DFT results

| crystal | symmetry | functional | remark | E_form [eV per atom] | experimental value |
|---|---|---|---|---|---|
| Mg2Sc2Ag3 | R-3m | GGA-PBEsol | - | -0.20 | - |
| Fe₂As₂O₇ | C2/m | vdW-DF-cx | - | -1.14 | - |
| Y2CuZnSb2O2 | P-4m2 | BEEF-vdW | - | -1.70 | - |
| Pb₃Si₄Ge₇ | R3m | r²SCAN | - | 0.21 | - |
| K2LaYO4 | P2/m | r²SCAN | - | -2.93 | - |
| MgAg₄P₂ | P4₂/mnm | GGA-PBEsol | - | -0.05 | - |
| BeHgGe₂As₄ | I4̄2m | PBEsol+D3(BJ) | doubtful: it includes the strain energy of another functional's geometry | 0.02 | - |
| Y₂Co₂RhSn | C2/m | r²SCAN | doubtful: it relaxed to a cell whose proportions differ from the given one's by over 8% | -0.43 | - |
| HfPd₃Zn₂ | P4/mmm | GAM | - | -0.53 | - |
| Cu₃Si (tricopper silicide) | Pmmm | RPA@r²SCAN | doubtful: it includes the strain energy of another functional's geometry | 0.04 | Cu3Si (phase not stated): formation enthalpy -13.6 kJ/mol |
| Ta₂Si (ditantalum silicide) | P6₃/mmc | PET-OMat-S (machine-learned potential) | - | -0.19 | Ta2Si (I4/mcm): formation enthalpy -125.5 kJ/mol (298 K) |
| AgAlSeTe | I212121 | r²SCAN | - | -0.58 | - |
| BaMnSn | P4/nmm | PET-OMat-S (machine-learned potential) | - | -0.25 | - |
| Al₂CO (aluminium monoxycarbide) | R3̄m | MACE-MPA-0 (machine-learned potential) | - | -1.25 | - |
| InZnRhO4 | Imma | r²SCAN | - | -1.44 | - |
| chalcopyrite silver gallium ditelluride | - | GGA-PBEsol | - | -0.23 | formation enthalpy -140.2 kJ/mol |
| CaZnAsH | R-3m | N12 | - | -0.52 | - |
| RhSi2 | Fm-3m | GGA-PBEsol | - | -0.57 | - |
| TaIrAl | Imma | HSE06 | - | -0.72 | - |
| AuAg2In | P4/mmm | LAK | doubtful: it includes the strain energy of another functional's geometry | -0.04 | - |
| BeTa | Cmcm | SCAN | - | -0.14 | - |
| Sr₂MgP₂ | Cmc2₁ | GGA-PBEsol | - | -1.06 | - |
| Au₄Cu₂Ga | I4/mmm | r²SCAN-L | doubtful: it includes the strain energy of another functional's geometry | -0.03 | - |
| W₂SnS₄Se₂ | P3m1 | r²SCAN+rVV10 | - | -0.54 | - |
| AgBSe₂ | I4̄2d | r²SCAN | - | -0.13 | - |
| La₂IrRh | Fm3̄m | LDA | doubtful: it includes the strain energy of another functional's geometry | -0.52 | - |
| CuSn₂Sb | R3m | PET-OMAD-S (machine-learned potential) | - | 0.08 | - |
| CsKAuSb | P2₁/m | r²SCAN | - | -0.63 | - |
| PbSi₂Ge₂ | Cm | HSE06 | - | 0.20 | - |
| YLu₃B₄ | Cm | r²SCAN+D3(BJ) | - | -0.48 | - |
| CsSnTeS₂ | P1 | HSE06 | - | -0.67 | - |
| Zr₄ZnSnC₂ | P6̄m2 | MACE-MPA-0 (machine-learned potential) | - | -0.71 | - |